First-principles data

formula, space group, system, functional, result
hafnium(IV) selenite (Hf(SeO₃)₂), P-3, -, the Bethe-Salpeter equation (on r2SCAN's bands), "S_1 exciton binding energy (BSE) 1.143 eV; energy separation from S_1 to the first bright excitonic state 0.000 meV; splitting between the lowest singlet and the first non-dark singlet 0.000 meV; total oscillator strength per unit volume of the lowest-energy bright exciton 4.80 per nm³; f_osc (first bright exciton, optimal polarization) 7.2 per nm³; exciton singlet–triplet splitting 705.3 meV"
CaV₂O₅, Pmmn, -, r2SCAN+DMFT at 600 K with no U on the anions, DMFT absorption onset (α = 5 μm⁻¹) in the insulating state 1.8 eV; solar-weighted absorptance of the 200-nm-thick insulator film from dynamical mean-field theory 47 %; α(633 nm) from DMFT 5.8 per μm; 633 nm optical reflectivity within DMFT 14 %
TiCo₄Be₃, P4/mmm, element: Co, "r2SCAN, harmonic", single-axis r.m.s. atomic displacement √⟨u²⟩ of Co at T = 298 K (r2SCAN meta-GGA) 0.06 Å
BeAl₂SiO₆, P2₁/c, -, r2SCAN, net magnetic moment μ 0.00 Bohr magnetons per atom